As2Ba4BrI (P2/m) by r²SCAN+rVV10 -> nearest neighbours (Ba–As) 3.23 Å, nearest neighbours (Ba–Br) 3.58 Å, nearest neighbours (Ba–I) 3.61 Å
Ca4NRh (C2/c) by DFT (r2SCAN) -> nearest neighbours (Ca–N) 2.40 Å, nearest neighbours (Ca–Rh) 2.76 Å
C13H13N3OS (P21) by r²SCAN+rVV10 -> nearest neighbours (H–O) 0.99 Å, nearest neighbours (H–N) 1.01 Å, nearest neighbours (C–H) 1.08 Å, nearest neighbours (C–N) 1.30 Å, nearest neighbours (C–O) 1.35 Å, nearest neighbours (C–C) 1.37 Å
MnPt3Si4Zr2 (P-4m2) by DFT (r2SCAN) -> nearest neighbours (Pt–Si) 2.36 Å, nearest neighbours (Mn–Si) 2.47 Å, nearest neighbours (Zr–Si) 2.85 Å